Task: estimate the r²SCAN on r²SCAN+rVV10 geometries result for a free-standing (011) slab of polar orthorhombic (Pca21) ZrO2 with 7 cation layers (c as the polar axis, unpassivated) (remark: not checked against measurements).
Answer: energy of the uncleaved crystal above the bulk monoclinic phase (space group P21/c) 50.0 meV per cation

Task: estimate the HSE06 result for Hf incorporated on the Ge sublattice in alpha-GeTe (No. 160).
Answer: shortest Hf–Te bond length, q = +2 2.90 Å and Δr(Hf) from the lattice site, q = +2 0.43 Å